Computed values

PET-OMAD-S+D3(BJ) (machine-learned potential) run on Cd₅Se₃Te₂ [No. 44], -0.8% biaxial strain in the (010) plane finished: min. optical phonon freq. at Γ (imag. as negative) = 26.01 cm^-1